Computed values

At the r²SCAN+rVV10 level, Sn8TeS7 [Cm, #8] shows a theoretical density of 5.208 g cm⁻³, an average nearest-neighbour interatomic distance of 2.650 Å, a length of lattice vector a of 9.151 Å, a b lattice parameter of 8.027 Å, a c-axis lattice parameter of 11.30 Å and a β (conventional cell) of 90.13 deg.
At the DFT (r2SCAN) level, GaAl4P4Sb [C2] shows a theoretical density of 3.196 g cm⁻³, an average nearest-neighbour interatomic distance of 2.407 Å and an average distance between Ga and its 4 nearest neighbours of 2.483 Å.
At the hybrid DFT (HSE06) level, SrYLuF8 [C2, #5] shows a theoretical density of 5.757 g cm⁻³, an average nearest-neighbour interatomic distance of 2.271 Å, a length of lattice vector a of 6.884 Å, a b lattice parameter of 10.23 Å, a c-axis lattice parameter of 4.206 Å and a β (conventional cell) of 101.2 deg.
At the DFT (r2SCAN) level, Cu2ZnGeTe3Se [Cm, #8] shows a theoretical density of 5.850 g cm⁻³, an average nearest-neighbour interatomic distance of 2.480 Å, a length of lattice vector a of 8.351 Å, a b lattice parameter of 8.394 Å, a c-axis lattice parameter of 7.199 Å and a β (conventional cell) of 125.1 deg.
According to DFT (r2SCAN), HfZrFe2Cu [Cc] has a theoretical density of 9.711 g cm⁻³, an average nearest-neighbour interatomic distance of 2.392 Å, a length of lattice vector a of 8.815 Å, a b lattice parameter of 4.916 Å, a c-axis lattice parameter of 7.323 Å and a β (conventional cell) of 106.5 deg.
According to DFT (r2SCAN), Pb4MgSe5 [I4, #79] has a theoretical density of 7.403 g cm⁻³, an average nearest-neighbour interatomic distance of 2.842 Å, a length of lattice vector a of 9.550 Å, a c-axis lattice parameter of 6.139 Å and an average distance between Se and its 6 nearest neighbours of 3.044 Å.
At the DFT (r2SCAN) level, Ta2Co3Ni3Al4 [I4/mmm, #139] shows a theoretical density of 9.270 g cm⁻³, an average nearest-neighbour interatomic distance of 2.470 Å, a length of lattice vector a of 3.959 Å, a c-axis lattice parameter of 18.81 Å, an average distance between Co and its 8 nearest neighbours of 2.527 Å and an average distance between Ni and its 8 nearest neighbours of 2.530 Å.
At the DFT (r2SCAN) level, Al2Ga3P2As3 [Cm, #8] shows a theoretical density of 4.192 g cm⁻³, an average nearest-neighbour interatomic distance of 2.398 Å, a length of lattice vector a of 20.53 Å, a b lattice parameter of 3.951 Å, a c-axis lattice parameter of 5.579 Å and a β (conventional cell) of 105.8 deg.
At the DFT (r2SCAN) level, La4AlSbSeS [P-1] shows a theoretical density of 5.513 g cm⁻³, an average nearest-neighbour interatomic distance of 3.087 Å, a length of lattice vector a of 8.701 Å, a b lattice parameter of 8.851 Å, a c-axis lattice parameter of 8.865 Å and an average distance between Se and its 6 nearest neighbours of 3.102 Å.
At the DFT (r2SCAN) level, LaPt4CuAlGa [P2/m, #10] shows a theoretical density of 12.88 g cm⁻³, an average nearest-neighbour interatomic distance of 2.627 Å, a length of lattice vector a of 7.332 Å, a b lattice parameter of 4.250 Å, a c-axis lattice parameter of 9.254 Å and a β (conventional cell) of 105.1 deg.
According to hybrid DFT (HSE06), Mg5Se3STe [Cm, #8] has a theoretical density of 4.116 g cm⁻³, an average nearest-neighbour interatomic distance of 2.635 Å, a length of lattice vector a of 12.28 Å, a b lattice parameter of 5.527 Å, a c-axis lattice parameter of 8.697 Å and a β (conventional cell) of 134.9 deg.
At the rev-vdW-DF2 level, SiSbTe2S [P1, #1] shows a theoretical density of 4.918 g cm⁻³, an average nearest-neighbour interatomic distance of 2.452 Å, a length of lattice vector a of 6.909 Å, a b lattice parameter of 6.957 Å, a c-axis lattice parameter of 8.022 Å and an average nearest-neighbor distance for tellurium atoms of 2.552 Å.